Computed values

formula & symmetry & system & method & DD-RSH-CAM donor level of H$_i$ below the conduction band minimum [eV] & defect acceptor level above the VBM (DD-RSH-CAM) [eV] & deepest defect level from the nearest band edge (DD-RSH-CAM) [eV] \\
\hline
cubic Ca$_3$NF$_3$ & Pm$\bar{3}$m & point defect H$_{\mathrm{i}}$ & the study of a defect in DD-RSH-CAM (on r2SCAN+rVV10's structures) & 1.84 & 3.03 & 1.84 \\
hexagonal Mg$_3$BN$_3$ & P6$_3$/m & point defect H$_{\mathrm{i}}$ & the study of a defect in DD-RSH-CAM (on r2SCAN+rVV10's structures) & 1.14 & 2.66 & 1.14 \\
tetragonal RbLiMgO$_2$ & I$\bar{4}$m2 & point defect H$_{\mathrm{i}}$ & the study of a defect in DD-RSH-CAM (on r2SCAN's structures) & 1.56 & 5.64 & 1.56 \\